First-principles data

With r2SCAN, we obtain for SrNbIr2Al (I-4m2) a phonon-limited resistivity at 300 K of 59.9 μΩ cm. Calculations on Mg3ScS4 (magnesium scandium sulfide) (No. 65) with r2SCAN yield a phonon-limited resistivity at 300 K of 35.6 μΩ cm. With PBEsol, we obtain for WVGeSi3 (No. 38) a phonon-limited resistivity at 300 K of 14.9 μΩ cm. With r2SCAN, we obtain for the Y-Pd-Au-Ag compound YPdAuAg (No. 119) a phonon-limited resistivity at 300 K of 17.2 μΩ cm. Calculations on Sc6Al2CO (No. 225) with r2SCAN yield a phonon-limited resistivity at 300 K of 25.2 μΩ cm. Calculations on NbPdSi (P-62m) with r2SCAN (remark: doubtful) yield a phonon-limited resistivity at 300 K of 252.5 μΩ cm. Calculations on the Sr-Y-Ir compound SrYIr4 (No. 216) (cell parameters taken from CaYIr4) with r2SCAN (remark: doubtful) yield a phonon-limited resistivity at 300 K of 140.5 μΩ cm. Calculations on ZrW3B4 (zirconium tungsten boride) (No. 25) with r2SCAN yield a phonon-limited resistivity at 300 K of 23.3 μΩ cm. Calculations on TiW (Pmm2) with PBEsol yield a phonon-limited resistivity at 300 K of 98.8 μΩ cm. Calculations on the Mg-Y-Ag compound Mg2YAg (No. 216) with r2SCAN yield a phonon-limited resistivity at 300 K of 23.2 μΩ cm. With PBEsol, we obtain for Mo2GaC (molybdenum gallium carbide) (No. 187) a phonon-limited resistivity at 300 K of 25.2 μΩ cm. Calculations on Sr2IrPtN2 (strontium iridium platinum nitride) (No. 47) with r2SCAN yield a phonon-limited resistivity at 300 K of 4.2 μΩ cm. Calculations on Zr3O (zirconium oxide) (No. 182) with PBEsol yield a phonon-limited resistivity at 300 K of 108.2 μΩ cm. Calculations on the Ba-Sr-Ag compound Ba2Sr2Ag (No. 123) (cell parameters taken from Ba2Sr2Cu) with PBEsol yield a phonon-limited resistivity at 300 K of 72.2 μΩ cm. Calculations on the Ru-Ni-Ag-Al compound RuNiAgAl2 (No. 107) (+0.75% isotropic strain within the (001) plane) with PBEsol yield a phonon-limited resistivity at 300 K of 10.6 μΩ cm. With r2SCAN, we obtain for the Zr-Ag-Ga compound ZrAgGa (No. 12) a phonon-limited resistivity at 300 K of 40.8 μΩ cm.